Computed values

α-quartz SiO2 [#154], Bi at the Si position (Bi_Si), charge 0, spin 1/2, about C1 symmetry, nucleus: O with 1 Si at 1.62 Å and 1 Bi at 2.11 Å, with the most spin by r2SCAN on HSE06 geometries (remark: the sign means little, as η is near 1) -> oxygen-17 quadrupole coupling constant (QCC) -5.37 MHz
reaction Ir(EtCp)(cod)* + O* → Ir(cyclo[CCH2CH2CHCHCH2CH2CH])(EtCp)* + OH* on Ir(211), cod: 1,5-cyclooctadiene by rev-vdW-DF2 (remark: this method puts whole depositions too far uphill; an adsorbate's ring lies on the surface, and has nearly left its metal) -> reaction energy with each species adsorbed separately -1.23 eV
NH2/NH-terminated β-Si3N4(0001) (6.0 NH2/nm², 6.0 NH/nm²), etch step (*N)2(*NH)SnF + HF(g) + H2O(g) → (*N)2SnF2···*NH2 + H2O(g) (HF adding across the Sn-N back bond (to *NH), with H2O as the proton's relay; Sn in place of the reacting Si atom), 1.50 nm² surface cell by HSE06-D3(BJ)//r2SCAN+rVV10 (remark: not checked against measurements) -> ΔE_ads of the co-adsorbed reactant pair (negative if favorable) -1.38 eV
amorphous In-Zn oxide (In:Zn = 1:5), O atom (of a hydroxyl; neighbours Zn at 1.97 Å (which has 4 O), Zn at 2.01 Å (4 O), Zn at 2.06 Å (4 O); H at 1.006 Å; 1.01 Å from the defect) at interstitial H (charge +1; as a hydroxyl; nearest metals Zn at 2.2 Å, Zn at 2.3 Å, Zn at 2.4 Å, Zn at 2.5 Å and Zn at 2.6 Å), 1 eV broadening, energy scale calibrated to ZnO's measured peak by r2SCAN with a full core hole (remark: not checked against measurements; a learned potential made the glass) -> O K-edge XAS cross section at the maximum of the sole peak 1.38 Mb